Calculated properties

HSE06-D3(BJ)//r2SCAN+rVV10 predicts that the reaction C2H5* → H* + C2H4(g) (β-hydride elimination; the group's β H atom goes to a surface As atom that is bonded to its site) at a threefold atom at the trench's edge and the dimer atom that it bears (In-C2H5 and bare As) on otherwise bare β2(2×4)-reconstructed InAs(001) surface (in-plane supercell area 2.96 nm²) (remark: not checked against measurements) has a reaction energy (to the separated products) of 1.22 eV, a reaction energy (to the adsorbed products, before desorption) of 0.90 eV and a desorption energy of the gaseous product of 0.32 eV.
RPBE//r2SCAN+rVV10 predicts that the etch step SF4(g) → F (on 3 Mo) + SF3 (near the surface, with no covalent bond to it) (SF4 breaking its S-F bond) on ML MoS2 with 1/16 of its upper-layer S sites vacant (A_cell = 1.40 nm²) (remark: not checked against measurements; the path was followed in a higher electronic state) has a reaction energy (from the separated reactants to the product) of 0.12 eV.
RPBE//rev-vdW-DF2 gives the dissociation of adsorbed HCHO into adsorbed HCO and H on Ir(111) with 1.9 preadsorbed Cp ligands per nm² (slab cell with a surface area of 1.61 nm²) (remark: not checked against measurements; the layer has a lower arrangement that the search missed) a reaction energy (each species adsorbed separately) of -0.64 eV.
rev-vdW-DF2//r2SCAN+rVV10 predicts that the reaction O-H* + Zn(acac)2 → O-Zn(acac)* + Hacac (first ligand exchange) on hydroxylated wurtzite ZnO(0001) (5.6 bridging OH nm⁻²) (in-plane supercell area 1.08 nm²) (remark: not checked against measurements; the polar slab has an unscreened field) has a reaction energy (from the separated reactants to the separated products) of -0.11 eV, a reaction energy (from the separated reactants to the adsorbed products, before desorption) of -0.75 eV and a desorption energy of the gaseous product of 0.63 eV.
optB88-vdW//rev-vdW-DF2 gives the reaction NiCl2* + SiH3* → NiCl* + SiH3Cl* on Ni/Si-terminated NiSi(010) (axes b < a < c) (remark: this method puts whole depositions too far uphill; a pose with a barely broken bond is lower) a reaction energy (each species adsorbed separately) of -0.01 eV.
optB88-vdW//rev-vdW-DF2 gives Zn–F bond scission of ZnF* to Zn* + F* over Pt(111) (remark: this method puts whole depositions too far uphill) a reaction energy (each species adsorbed separately) of 1.18 eV.
optB88-vdW//rev-vdW-DF2 predicts that the reaction CHCHCCH(O)CH2CH2CCH* → CHCHCCH(O)CH2CH2CC* + H* on Rh(100) (remark: not checked against measurements) has a reaction energy (each species adsorbed separately) of 0.04 eV.
rev-vdW-DF2 on r2SCAN+rVV10 geometries gives the reaction Ga-O + H2O → Ga-OH + H-O of one molecule with one Ga-O bond in amorphous-phase InGaZnO4 (one reaction site chosen for a low transition state: 1.91 Å bond, attacked Ga 5-fold coordinated by O, leaving O linked to 2 Ga and 1 In, making angles of 104° and 105° with the bond) (remark: the same calculation in r2SCAN+rVV10 missed its lab check on reaction energies; a learned potential made the glass; other bonds change too; the search is unsure in glasses with a metal) a reaction energy (from the free gas and the empty glass, negative if favourable) of -0.41 eV.
r2SCAN+rVV10//rev-vdW-DF2 predicts that the elementary step HfF2* → HfF* + F* at the Hf/N-terminated (100) surface of HfN (remark: this method puts whole depositions too far uphill) has a reaction energy (each species adsorbed separately) of 0.89 eV.
rev-vdW-DF2 gives the reaction Al(Me-amd)(C2H5)2* → Al(C2H5)2* + Me-amd* on Al/Cu-terminated θ-CuAl2(101) (Me-amd: N,N'-dimethylacetamidinate) (remark: this method puts whole depositions too far uphill) a reaction energy (each species adsorbed separately) of 0.17 eV.
HSE06-D3(BJ)//r2SCAN+rVV10 predicts that the etch step ClF3(g) → ClF2 (on 1 Si) + F (on 1 Si) (ClF3 breaking its Cl-F bond) on Si(111)-(2×2) in the adatom/rest-atom reconstruction, adsorbate-free (1.54 nm² slab cell) (remark: not checked against measurements) has a reaction energy (from the separated reactants to the product) of -6.78 eV.
ωB97M-V//r2SCAN+rVV10 gives the reaction H2O(g) → OH* + H* (dissociative adsorption; OH goes to the Ga atom and H to the N atom) at two top atoms that face each other across a trough (bare Ga and bare N) on clean GaN(10-10) (1.32 nm² cell) (remark: not checked against measurements) a reaction energy (from the separated reactants to the product) of -2.16 eV.
r2SCAN+rVV10//rev-vdW-DF2 predicts that the reaction Co(tmeda)Cl2* + O* → Co(CH3N(CH3)CH2CHN(CH3)CH3)Cl2* + OH* on Co(0001) (tmeda: tetramethylethylenediamine) (remark: this method puts whole depositions too far uphill; a bond is so stretched that an adsorbate may be little more than its pieces) has a reaction energy (each species adsorbed separately) of 1.13 eV.
r2SCAN+rVV10//rev-vdW-DF2 gives the reaction CO2* → CO* + O* on Si/Ti-terminated Ti5Si3(0001) (remark: not checked against measurements; run without spin, with rev-vdW-DF2's change with spin added; the program warned about an electronic state; an adsorbed atom has sunk below the surface) a reaction energy (each species adsorbed separately) of -3.12 eV.
r2SCAN+rVV10 gives the etch step (*Ge)GeF3 → *GeF + GeF2(g) (GeF2 leaving; once the site has reacted with 2 F2) on Si0.5Ge0.5(100)-(2×1), with one F on each dimer atom (1.22 nm² cell) (remark: not checked against measurements; one random arrangement of the alloy; other bonds change too) a reaction energy (to the adsorbed products, before desorption) of 0.83 eV.
RPBE//r2SCAN+rVV10 predicts that the ligand transfer F* + Zn(CH3)2 → CH3* + ZnF(CH3), which hands CH3 to a top Ga atom (originally bonded to 3 F and 2 O) on fluorine-passivated β-Ga2O3(010) with 11.6 fluorine atoms per nm² (1.37 nm² slab cell) (remark: not checked against measurements; the surface is metastable, as it has a lower form) has a reaction energy (from the separated reactants to the adsorbed products, before desorption) of -0.24 eV and a reaction energy (from the separated reactants to the separated products, in the surface's lowest form found) of -0.55 eV.